First-principles data

Cs2SiCl6 [Fm-3m]; r2SCAN+rVV10; calculated density 3.28 g/cc; ΔE vs. competing phases -15 meV atom⁻¹; atomization energy per atom 3.47 eV/atom
Zn5Te4S [I-4, tetragonal], neutral V_{S}, in the sulfur-rich limit; r2SCAN+rVV10; formation energy 3.94 eV
SrCa2CdO4 [Cmmm, orthorhombic], (2 0 1) surface plane; r2SCAN; ionization energy 4.03 eV
MgCdO2 [R-3m, rhombohedral], (10-14) surface plane; r2SCAN; E_surf 0.84 J m⁻²
Sr2(CN2)F2 [Cmce, orthorhombic], (1 1 0) surface plane; r2SCAN+rVV10; E_surf 0.83 J m⁻²
Pr3Re2O9 [P-1, triclinic], (1 0 -2) surface plane; band alignment (HSE06, as a correction to r2SCAN) (remark: 4f levels left out); HSE06 conduction band offset relative to GaN -0.94 eV; valence-band discontinuity ΔE_v seen by holes from GaN (HSE06 hybrid functional) -1.04 eV; lower of the electron and hole barriers from GaN (HSE06, most stable facet) -1.04 eV
Dy2TeS2 [Immm, orthorhombic]; r2SCAN; formation energy -2.17 eV/atom
T2-MgAl2C2; r2SCAN; compression modulus 143 GPa
Tm4N3S [R-3m, rhombohedral]; HSE06 (on a learned potential's structures, which DFT didn't relax again where its forces were small, with any size correction from that potential's own relaxations, and in HSE06's lattice); HSE06 migration barrier of interstitial Cu along the lowest-energy path 1.106 eV
LiMoO2(AsO4) [Pna2_1, orthorhombic]; r2SCAN; formation energy -1.86 eV/atom
Cu2ZnSnTe3Se [Cm, monoclinic]; r2SCAN+rVV10; compression modulus 57 GPa
Ti5CuSn3 [P6_3/mcm, hexagonal]; PBEsol, for its lowest face; surface energy 1.60 J m⁻²; Φ 4.41 eV
Ti3Mn2Au [P4/mmm, tetragonal]; r2SCAN; Wulff shape elongation 1; particle flatness (Wulff model) 1; weighted surface energy of the Wulff shape 1.721 J m⁻²; 5 nm particle formation energy -0.037 eV/atom; Wulff shape sphericity Ψ 0.96
MgCd4Te5 [I-4]; r2SCAN; compression modulus 40 GPa
LaAuTe2 [Pbcm]; r2SCAN+rVV10; formation energy -1.21 eV/atom
Ag3PSe4 [Pmn2_1, orthorhombic]; r2SCANh; formation energy -0.20 eV/atom